[r²SCAN+rVV10 with HSE06 band edges] Fm-3m Cu(100) on P212121 BaSiO3(001) (remark: this method failed a lab check: a barrier's change between two metals on one substrate): electron barrier = 2.48 eV, hole barrier = 3.98 eV
[r²SCAN+rVV10] 2D heterostructure AlOCl/GaSe: binding energy = 10.8 meV/Å², spacing = 3.51 Å, interface dipole = -0.0784 eV
[r²SCAN+rVV10] ZnAs(010) on top of Ba₃V₂O₈(011̄2): work of separation = 0.765 J/m², shortest distance across = 1.93 Å, interface dipole = 0.852 eV
[r²SCAN+rVV10 with HSE06 band edges] P-31m CdAs2O6(10-10) on P63mc CdBr2(0001) [4H polytype]: valence offset (film less substrate) = -1.95 eV, conduction offset (film less substrate) = -1.61 eV
[r²SCAN+rVV10] Ca(111) on top of Lu₂Si₂O₇(110) (remark: this method failed a lab check: work of separation): work of separation = 1.08 J/m²
[r²SCAN+rVV10] P63/mmc Ru(0001) on P63/mmc MoTe2(0001) (remark: this method failed a lab check: work of separation): work of separation = 1.60 J/m²
[r²SCAN+rVV10] NbSe₃(101̄) on top of Mg(101̄0): work of separation = 0.955 J/m², shortest distance across = 2.49 Å, contact potential = 1.11 eV
[r²SCAN+rVV10] Fm-3m SrO(100) on Fm-3m LaN(100), fit 2: work of separation = 0.479 J/m², shortest distance across = 2.66 Å, interface dipole = -0.740 eV